r²SCAN+rVV10 gives the ligand transfer F* + HCl → Cl* + HF, which hands Cl to a top Hf atom (originally bonded to 6 F) on amorphous HfOF2 (1.39 nm² cell) (remark: this method missed its lab check on barriers; one site of one small amorphous model; the barrier may be largely the molecule's release from another site) an activation barrier relative to the adsorbed state of 0.64 eV, a TS energy relative to separated reactants of 0.07 eV, a reverse barrier from the adsorbed products of 0.17 eV and an overall energy barrier, desorption included (largest energy rise from any state to any later state) of 0.84 eV.
HSE06 gives the arsenic vacancy near the interface between Al2O3 and Ga-terminated GaAs(001) (at 7.6 Å into GaAs off interface 1, the cation-terminated GaAs (001) upper face bordering Al2O3, with bonds to 4 Ga) (remark: one site in one model; a metastable level; the defect moves or rebonds away from this site; not converged with the cell's size; this method missed its lab check; includes rebonding) a Franck–Condon (vertical) charge transition level, -2 → -3, above the GaAs valence band edge of 1.24 eV, a reorganization energy in the final charge state, q = -2 → -3 of 0.54 eV, a Franck–Condon (vertical) charge transition level, -3 → -2, above the GaAs valence band edge of 0.52 eV, a reorganization energy in the final charge state, q = -3 → -2 of 0.18 eV and a configuration coordinate displacement ΔQ for the -2/-3 transition of 8.1 amu^½ Å.
r2SCAN predicts that an O atom (bonded to 3 Ga; 3.60 Å from the defect) at an O vacancy holding one H (charge +1; as H on metal; the missing O was bonded to 3 Ga; nearest metals Ga at 1.9 Å, Ga at 2.1 Å, Ga at 2.1 Å, Ga at 3.0 Å and Ga at 3.2 Å) in glassy Ga2O3 (remark: such values missed their lab check; a learned potential made the glass) has a ¹⁷O quadrupolar coupling constant C_Q of 4.49 MHz and a quadrupole asymmetry parameter η of 0.54.
HSE06 gives a B–Li defect pair (BMg–LiMg) in MgO (charge +1, spin 1/2, about Cs symmetry, nucleus: Mg with 6 O at 2.04 to 2.14 Å, 2.14 Å from the atom with the most spin, mean of 2 alike) (remark: HSE06, which gave the structure, may spread the hole too far; the isotropic part lacks core polarization) a principal value of A(²⁵Mg) with the lowest magnitude of 1.75 MHz, a magnesium-25 hyperfine interaction along the principal axis of second-strongest coupling of 2.41 MHz and a largest-magnitude ²⁵Mg A-tensor eigenvalue of 2.45 MHz.
B3LYP-D4/C-PCM gives the second transition state in the aqueous cleavage of the Ge-O bond of Ge(OGeH3)(OH)2-OGeH3 (a cluster model of GeO2) by H3PO4 (3 further explicit waters, etchant at 1 mol/L, associative path; at this point: Ge-O breaks) a Ge(central)–O(leaving) bond length of 2.619 angstrom and an imaginary frequency (absolute value) of 72 cm^-1.
PBEsol gives a single B adatom on Pd(100) (remark: the same calculation in r2SCAN+rVV10 missed its lab check on barriers; the saddle lies beneath the surface) an Ea for hopping along the fast-diffusion direction of 0.981 eV.
TASK predicts that a Si vacancy defect near the (001) Si/HfO2 interface (3.0 Å into the Si from interface 2, the lower (001) face of Si against HfO2, at a site bonded to 4 Si) (remark: one site in one model; a broken-symmetry spin state; the same calculation in HSE06 missed its lab check) has a thermodynamic charge-state transition energy (0/-1) from the top of the silicon valence band of 0.55 eV.
PBEsol gives a perovskite-type SrTiO3/SrZrO3 superlattice with (110) interfaces (1 and 3 cation planes alternating, σ = 0, space group P21, pseudocubic a ≤ b, monodomain, T = 0 K, strain held fixed) (remark: not checked against measurements; the cell is polar, so this may be a frozen ferroelectric's response; omits the quantum motion that keeps real SrTiO3 non-polar) a mean static dielectric constant ε0 of 41.7, a zero-frequency relative permittivity along the layer normal of 48.9, a static κ along the a axis of 45.7, a static dielectric tensor component εbb of 46.0 and a static relative permittivity along the c axis of 33.4.
ωB97M-V//ωB97X-D3(BJ) gives the gas-phase ligand exchange RuOF4 + AlH(CH3)2 → RuH(O)F3 + Al(CH3)2F (remark: not checked against measurements; a far lower saddle may exist) an activation enthalpy at 298 K relative to the separated reactants on the singlet surface of -35.6 kJ mol⁻¹.
HSE06 on r²SCAN+rVV10 geometries gives Al/H co-substituted tetragonal ZrO2 of space group P42/nmc, with Al on 6.25% of cation sites and H on 3.12% of anion sites (0 GPa, Zr30Al2O62H2 quasirandom supercell, single configuration) (remark: not checked against measurements) a computed energy gap (counting any defect levels) of 5.5 eV.
r2SCAN gives O interstitial near the amorphous HfO2/amorphous InGa3Zn2O8 interface (a-HfO2 at 0.0 Å from interface 2, charge state +2: 2 O, charge state -2: 2 Hf + 1 In + 1 Zn) (remark: one site in one model; includes a wider rearrangement of the stack; the defect moves or rebonds away from this site; not converged with the cell's size; the same calculation in HSE06 missed its lab check) a spacing of the (q/q−1) and (q+1/q) charge transition levels, U_eff = ε(q/q−1) − ε(q+1/q), at q = -1 of -0.30 eV.
r2SCAN predicts that an O atom (bonded to 3 In and 1 Zn; 3.62 Å from the defect) at an O vacancy (charge +2; the missing O was bonded to 4 In; nearest metals In at 2.0 Å, In at 2.2 Å, In at 2.3 Å, In at 2.3 Å and Ga at 3.4 Å) in amorphous indium gallium zinc oxide with an atomic ratio of In:Ga:Zn = 10:1:1 (remark: not checked against measurements; a learned potential made the glass; without the cell's charged background, about 0.2 eV higher per unit of positive charge; with the core hole its sign may differ) has an O 1s BE shift (initial state only) vs. mean O BE of the defect-free film of 0.16 eV and an O 1s BE shift (initial state only, same atom, defective minus pristine) of -0.52 eV.
optB88-vdW//rev-vdW-DF2 predicts that SiH3CH3 adsorbed on Si-terminated IrSi(011) (axes b < a < c) precovered with 5.1 F per nm² (1.57 nm² cell) (remark: the same calculation in rev-vdW-DF2 missed its lab check on clean surfaces; it may split as it lands) has a ΔE_ads (negative for stable adsorption) of -0.81 eV.
r²SCAN+rVV10//rev-vdW-DF2 predicts that Ti(cyclo[CCHCHCHCH])Cp adsorbed on Si/Ti-terminated Ti5Si3(0001) (remark: the same calculation in rev-vdW-DF2 missed its lab check; run without spin, with rev-vdW-DF2's change with spin added; the program warned about an electronic state; an adsorbate's ring lies on the surface, and has nearly left its metal) has a ΔEf (vs. Ti(s), CH4(g), H2(g)) of 8.65 eV.
ωB97M-V/SMD//B3LYP-D4 gives the aqueous cleavage of the Si-O bond of Si(OSiH3)2(OH)-OH (a cluster model of SiO2) by HF with HCl (3 further explicit waters, etchant at 1 mol/L, its parts already together, associative path) (remark: this method missed its lab check) a gas-phase electronic energy term in the Gibbs free energy barrier ΔG‡ at 25 °C of -48.1 kJ mol⁻¹, a continuum solvation component of the Gibbs free energy barrier at 25 °C of 36.9 kJ mol⁻¹, a contribution of the zero-point energy change to the free energy of activation at 25 °C of 9.5 kJ mol⁻¹, a thermal enthalpy contribution to the Gibbs free energy of activation at 25 °C of -1.6 kJ mol⁻¹ and a −TΔS‡ at 25 °C of 60.7 kJ mol⁻¹.
rev-vdW-DF2 predicts that the reaction H2* + Cl* → HCl* + H* on Si-terminated Mo5Si3(110) (remark: this method missed its lab check) has an ETS − EIS, with the reactants adsorbed separately as the initial state of 1.37 eV.
HSE06 predicts that the Zn interstitial (Zn_{i}) in cubic ordered AlSb0.75As0.25 (P-43m) (ordered alloy, chemical potentials referenced to the elemental phases) (remark: a lower state may be missing; not checked against measurements) has a formation energy with the Fermi level at midgap of 1.49 eV, a most stable charge state with the Fermi level at midgap of 1 e, a defect formation energy at the valence band maximum (q = +2) of 0.58 eV, a defect formation energy at the valence band maximum (q = +1) of 0.78 eV and a defect formation energy at the valence band maximum (q = 0) of 1.51 eV.
LAK on r²SCAN geometries gives an O atom (bonded to 2 In and 2 Ga; 2.81 Å from the defect) at an O vacancy holding two H (charge 0; as two H on metals; the missing O was bonded to 3 In and 1 Ga; nearest metals Ga at 1.9 Å, In at 2.3 Å, In at 2.4 Å, In at 2.8 Å and Zn at 3.3 Å) in InGaZnO4 in a low-density amorphous state at 5.53 g/cm³ (remark: such values missed their lab check; a learned potential made the glass; includes a lasting rearrangement of the glass) a ¹⁷O quadrupolar coupling constant C_Q of 3.34 MHz.
HISS gives a Ni dopant on a Zn site (NiZn) in zincblende ZnS (total magnetization (μB): 2 for q = 0, 1 for q = -1) (remark: this method missed its lab check) a transition level ε(0/-) measured from the VBM of 2.57 eV and a transition level ε(0/-) measured down from the CBM of 1.36 eV. When ZnS (phase not stated) is measured, the defect level above the valence band is 2.48 eV (for Ni, single acceptor (0/-)).
LDA predicts that KNbO3 perovskite ((110) epitaxial film, -2% in-plane biaxial strain, Amm2 (No. 38), apc ≤ bpc, single-domain, T = 0 K, strain held fixed) (remark: the same calculation in r2SCAN+rVV10 missed its lab check; the cell is polar, so this may be a frozen ferroelectric's response; r2SCAN+rVV10 missed a lab check of how strain shifts anatase's soft mode) has an out-of-plane polarization change ΔP⊥ under a field of 1 MV/cm applied in the softer sense of 3.64 μC/cm2 and an electrostatic energy density stored at 1 MV/cm in the dielectrically softer direction along the film normal of 1.86 J/cm³.
r2SCAN predicts that an O atom (bonded to 1 In and 2 Ga at 1.91 to 2.10 Å) in amorphous In-Ga oxide (In:Ga = 1:2) (defect-free, quenched sample 3) (remark: such values missed their lab check; a learned potential made the glass) has a ¹⁷O quadrupolar coupling constant C_Q of 3.38 MHz and a quadrupole asymmetry parameter η of 0.22.
LC-ωPBE-D3(BJ)/SMD//B3LYP-D4 gives the aqueous cleavage of the Si-N bond of Si(OH)3-NHSi(OH)3 (a cluster model of silicon nitride) by OH⁻ with N(CH3)4⁺ (3 further explicit waters, etchant at 1 mol/L, its parts already together, associative path) (remark: this method missed its lab check; the change with temperature is unreliable; ωB97M-V's Si-N barriers are far below those from measured etch rates) a decadic logarithm of the Eyring–Polanyi rate per bond in s⁻¹ at 80 °C with the pre-formed etchant complex at 1 mol dm⁻³ of 4.6.
HSE06 on r²SCAN geometries gives a Zn atom (neighbours O at 1.95, 1.99 and 2.07 Å; H at 1.62 Å; nearest metal Zn at 2.95 Å; 1.62 Å from the defect) at an O vacancy holding two H (charge 0; as two H on metals; the missing O was bonded to 2 In and 2 Zn; nearest metals Zn at 1.9 Å, In at 2.4 Å, Zn at 2.6 Å, In at 2.8 Å and Zn at 3.0 Å) in amorphous In-Zn mixed oxide with a molar In-to-Zn ratio of 1:2 (remark: such values missed their lab check; a learned potential made the glass) a ⁶⁷Zn quadrupolar coupling constant C_Q of 18.9 MHz and a quadrupole asymmetry parameter η of 0.71.
r2SCAN predicts that Sc-substituted wurtzite Zn0.67Mg0.33O (cation-site fraction 8.33%) with compensating cation vacancies (cation-site fraction 4.17%) (zero stress, single Zn26Mg16Sc4O48 SQS, homogeneous polarization switching via the nonpolar h-BN-like phase) (remark: the same calculation in r2SCAN+rVV10 missed its lab check; real films switch at far lower fields) has an Ec,int from the path's maximum slope, forward direction of 3.1 MV/cm and an Ec,int from the path's maximum slope, backward direction of 2.2 MV/cm.